Simulation summary

crystal & symmetry & case & method & remark & engineering tensile strain at peak stress [%] \\
\hline
RuSi & Pm-3m & tensile axis ∥ [100], all other σij = 0 & DFT-PBEsol & not checked against measurements; in r2SCAN an instability sets in before the peak & 10 \\
GaN & P63mc & B4 structure, tensile axis ∥ [2-1-10], uniaxial stress state & DFT-r2SCAN & not checked against measurements & 25 \\
MoSi2 & I4/mmm & C11b crystal, stretched in the [111] direction, cell otherwise free to relax & DFT-PBEsol & not checked against measurements; in r2SCAN an instability sets in before the peak & 17.5 \\
TaN & Fm-3m & tensile axis ∥ [111], all other σij = 0 & DFT-r2SCAN & not checked against measurements; in r2SCAN the structure is unstable, or nearly so, even before it's strained; another distortion may set in much earlier; earlier instabilities weren't tested & 52.5 \\
W & Im-3m & tensile axis ∥ [221], all other σij = 0 & RPBE & not checked against measurements & 26.4 \\
CaF2 & Fm-3m & fluorite lattice, pulled along [100], free to deform laterally and in shear & DFT-r2SCAN & not checked against measurements; in r2SCAN an instability sets in before the peak & 50 \\
MoS2 & P63/mmc & 2H, uniaxial tensile stress along [2-1-10] & rev-vdW-DF2 & not checked against measurements; the structure may change to another form before the highest stress & 19.7 \\
Al3Pd2 & P-3m1 & D513 structure, in tension along [0001], other stresses relaxed & DFT-r2SCAN & not checked against measurements & 17.5 \\
Al2O3 & R-3c & corundum prototype, [10-1-1] tensile test, uniaxial stress state & DFT-PBEsol & not checked against measurements & 10 \\
SiO2 & P3121 & α-quartz phase, tensile loading in the [10-11] direction, remaining stresses relaxed to zero & DFT-r2SCAN & not checked against measurements; the indices depend on the axes' setting, which may be turned 180° about c from the usual one & 32.5 \\
InSb & F-43m & tensile axis ∥ [111], all other σij = 0 & DFT-r2SCAN & not checked against measurements & 17.5 \\
IrO2 & P42/mnm & rutile-type structure, in tension along [100], other stresses relaxed & DFT-r2SCAN & not checked against measurements; run without spin, though a magnetic state lies lower at the highest stress & 32.5 \\
CeO2 & Fm-3m & fluorite lattice, pulled along [111], free to deform laterally and in shear & DFT-r2SCAN & not checked against measurements & 15 \\
ZnO & P63mc & B4 structure, tensile axis ∥ [10-10], uniaxial stress state & RPBE & not checked against measurements & 18.1 \\
AlRu & Pm-3m & tensile axis ∥ [100], all other σij = 0 & DFT-r2SCAN & not checked against measurements & 16.4 \\
AlAs & F-43m & tensile axis ∥ [111], all other σij = 0 & DFT-r2SCAN & not checked against measurements & 17.5 \\
BN & F-43m & tensile axis ∥ [100], all other σij = 0 & DFT-PBEsol & not checked against measurements; in r2SCAN an instability sets in before the peak & 45 \\
Al3Ta & I4/mmm & D022 structure, in tension along [001], other stresses relaxed & RPBE & not checked against measurements; in r2SCAN an instability sets in before the peak & 25 \\
Al & Fm-3m & tensile axis ∥ [110], all other σij = 0 & DFT-PBEsol & not checked against measurements & 13.8 \\
Cu & Fm-3m & tensile axis ∥ [221], all other σij = 0 & RPBE & not checked against measurements & 6.9 \\
TaLiO3 & R3c & structure type LiNbO3, tensile axis ∥ [10-10], other σij = 0 & DFT-r2SCAN & not checked against measurements & 8.8 \\
AlCo & Pm-3m & tensile axis ∥ [111], all other σij = 0 & DFT-PBEsol & not checked against measurements & 25 \\
HfN & Fm-3m & tensile axis ∥ [100], all other σij = 0 & DFT-r2SCAN & not checked against measurements; in r2SCAN an instability sets in before the peak & 11 \\
TiN & Fm-3m & tensile axis ∥ [111], all other σij = 0 & DFT-PBEsol & not checked against measurements; in r2SCAN an instability sets in before the peak & 42.5 \\